We ran vdW-DF-cx on SnAuSb in F-43m and found that its average v_F is 6.668 10⁵ m/s, its Hill-averaged shear modulus G_H is 10.24 GPa, its modulus of elasticity (Hill average) is 29.29 GPa, its single-crystal elastic constant C11 is 96.76 GPa, its single-crystal elastic constant C12 is 56.29 GPa and its single-crystal elastic constant C44 is 6.25 GPa.